First-principles data

Crystal, Symmetry, Theory, Result
Hf2WMo3N6, P3m1, DFT-PBEsol, calculated VBM–CBM gap 0.0 eV
FeBi2ScO6, No. 146, PBE+U, largest on-site spin moment 4.241 μB